Calculated properties

YPt$_2$SnP (space group P4/nmm) by GGA-PBEsol => mean atomic volume 19 A^3/atom